formula & case & method & remark & share of the named motion in the band [%] \\
\hline
low-cristobalite SiO$_{2}$(101) (single-silanol coverage: 4.9 nm⁻²) & band of the rock of CH3 bonded to C (mixed with the wag of CH2 bonded to C and Zn; C-C stretch of CH3 bonded to C; the lower in wavenumber of 2 such; one mode per cell) at the reacting site after the step O-SiMe3* + ZnEt2 → O-ZnEt* + SiMe3Et (earlier: SiMe3(NMe2) binds at O-H and loses NMe2 as HNMe2), A$_{cell}$ = 1.6 nm² & r2SCAN+rVV10 & the product may have lower forms & 41 \\